Simulation summary

| formula | system | method | remark | ¹⁷O HFC principal value Aii (lowest in magnitude) [MHz] | oxygen-17 hyperfine interaction tensor eigenvalue with the middle absolute value [MHz] | largest-magnitude principal value of the ¹⁷O hyperfine tensor [MHz] | core correction A1c to the ¹⁷O Fermi-contact hyperfine coupling [MHz] |
|---|---|---|---|---|---|---|---|
| zircon-type ZrSiO4 | nearest-neighbor V_{O}–V_{O} pair, charge -1, spin 1/2, about C2 symmetry, nucleus: O with 1 Si at 1.64 Å and 2 Zr at 2.12 to 2.23 Å, 2.23 Å from the atom with the most spin, mean of 2 alike | HSE | this charge is never the stable one | 1.70 | 1.94 | -3.08 | 0.62 |